Computed values

Crystal & Space group & System & Functional & G0W0 quasiparticle weight at the Fermi level (r2SCAN starting point) & Band narrowing at EF from r2SCAN to G0W0 [%] & r2SCAN+G0W0 occupied QP bandwidth [eV] \\
\hline
cubic perovskite BaNbO3 & Pm-3m & start: r²SCAN & G₀W₀@r2SCAN & 0.64 & 9 & 1.01 \\